1. rhombohedral CdZn₅Se₃S₃ (R3, no. 146), superlattice period 1 + 1: GGA-PBEsol formation energy -0.69 eV/atom
2. trigonal BaPb₂ (P-3m1, no. 164): MS2 (remark: doubtful: it includes the strain energy of another functional's geometry) formation energy -0.53 eV/atom
3. Ni4InSb (F-43m): LAK (remark: doubtful: it includes the strain energy of another functional's geometry) formation energy 0.17 eV/atom
4. monoclinic ScGaGeTe (P2/m, no. 10), superlattice period 1 + 1: WC (remark: doubtful: it includes the strain energy of another functional's geometry) formation energy -0.48 eV/atom
5. monoclinic ordered PbSnTe₀.₅S₀.₅Se (Cm, no. 8), superlattice period 2 + 2: r²SCAN+rVV10 formation energy -0.50 eV/atom
6. Ba3STeSe (P2/m), 1 + 1 superlattice: HSE06 hybrid DFT formation energy -2.18 eV/atom
7. LaCl2I (P21/m): r2SCAN meta-GGA formation energy -2.52 eV/atom
8. orthorhombic ordered ZrSi₀.₅Ge₁.₅ (Amm2, no. 38): GGA-PBEsol formation energy -0.43 eV/atom
9. Y2Pt4PbGe (P-3m1), 1 + 1 superlattice: SCAN (remark: doubtful: it includes the strain energy of another functional's geometry) formation energy -1.01 eV/atom
10. orthorhombic CsKTlGaPb₂ (Pmm2, no. 25), superlattice period 1 + 1: r²SCAN+D3(BJ) (remark: doubtful: it includes the strain energy of another functional's geometry) formation energy -0.18 eV/atom
11. monoclinic ordered TlAgSe₀.₅S₀.₅ (P2₁/m, no. 11), superlattice period 2 + 2: GGA-PBEsol formation energy -0.19 eV/atom
12. monoclinic LaScZr₂P₄ (P2/m, no. 10), superlattice period 1 + 1: DFT-LDA (remark: doubtful: it includes the strain energy of another functional's geometry) formation energy -1.46 eV/atom
13. tetragonal NbVRu₄Zn₂ (P4/mmm, no. 123), superlattice period 2 + 2: PET-MAD-S 1.6 (machine-learned potential) formation energy -0.30 eV/atom
14. orthorhombic Li₄CaPbP₂H₂ (Amm2, no. 38), superlattice period 1 + 1: GGA-PBEsol formation energy -0.52 eV/atom
15. tetragonal ordered ZnTe₀.₅Se₀.₅ (I-42d, no. 122): MS0 (remark: doubtful: it includes the strain energy of another functional's geometry) formation energy -0.55 eV/atom
16. monoclinic ordered Ta₀.₅Nb₀.₅As₂ (P2/m, no. 10), superlattice period 1 + 1: LAK formation energy -0.47 eV/atom
17. orthorhombic Hf₃GeN (Cmcm, no. 63): r2SCAN meta-GGA formation energy -1.26 eV/atom
18. trigonal MgYAu₂Zn₂ (P-3m1, no. 164): vdW-DF-cx (remark: doubtful: it includes the strain energy of another functional's geometry) formation energy -0.57 eV/atom
19. Hf3Pt2Ni (P21/m): HSE06 hybrid DFT formation energy -0.99 eV/atom
20. hexagonal ordered Ba₀.₅Ca₀.₅Si₂ (P6/mmm, no. 191), superlattice period 2 + 2: r2SCAN meta-GGA formation energy -0.36 eV/atom
21. orthorhombic MnFe₂ (Fmmm, no. 69): PET-OMat-S (machine-learned potential) formation energy 0.05 eV/atom
22. trigonal Sr₂Ag₂AsBi (P3m1, no. 156): PET-MAD-S 1.6 (machine-learned potential) formation energy -0.79 eV/atom
23. CsRb2Au3As2 (R-3m): GGA-PBEsol formation energy -0.47 eV/atom
24. monoclinic ordered Ti₃Te₀.₅S₀.₅ (C2/m, no. 12), superlattice period 2 + 2: GGA-PBEsol formation energy -0.64 eV/atom